DFT results

Crystal	Symmetry	System	Functional	Remark	Result
TlCuZrS3	Cmcm	-	r²SCAN	-	energy of formation -1.18 eV per atom
CrWF6	R-3	at 600 K	r2SCAN+U	-	lattice thermal conductivity 4.3 W/(m K); isotopically pure lattice thermal conductivity 4.3 W/(m K); lattice thermal conductivity in 100 nm grains 3.5 W/(m K); lattice thermal diffusivity 1.4 mm²/s; isochoric heat capacity 3.03 MJ/(m³ K); heat capacity weighted anharmonic linewidth percent of frequency 5.1
Ag2CdSiSe3S	Cm	-	r2SCAN+rVV10 and r2SCAN	signs depend on the cell's orientation	piezoelectric strain coefficient (d31) -5.7 pC/N; piezoelectric strain coefficient (d32) 6.4 pC/N; piezoelectric strain coefficient (d33) 0.0 pC/N; piezoelectric strain coefficient (d35) -1.3 pC/N
Ca5NbN5	Cm	-	r²SCAN	-	elastic constant (C46) 5.9 GPa
Ba2GeP2	P2_1/c	-	r2SCAN and r2SCAN+rVV10	-	static permittivity 16.7
Zn2TaN3	Cmc2_1	holes	HSE06+SOC	-	Seebeck coefficient at 900 K (doping 1e+18 per cm³) 761 μV/K; Seebeck coefficient at 900 K (doping 1e+19 per cm³) 563 μV/K; Seebeck coefficient at 900 K (doping 1e+20 per cm³) 366 μV/K; Seebeck coefficient at 900 K (doping 1e+21 per cm³) 179 μV/K
AgScP2O7	C2	-	r²SCAN	-	largest longitudinal e 0.49 C/m²; largest longitudinal d 10.2 pC/N; largest shear d 26.7 pC/N; size of hydrostatic d 0.3 pC/N; largest longitudinal g 92.1 mV m/N; largest thickness coupling k2 1.3 %
WMo3	R-3m	-	r²SCAN	-	resistivity at 300 K 5.5 μΩ cm